According to HISS, NiPS (1 1 0) (P2<sub>1</sub>/c) (7.7 Å film) (remark: doubtful: it includes the strain energy of another functional's geometry) has an E<sub>surf</sub> of 0.69 J/m2.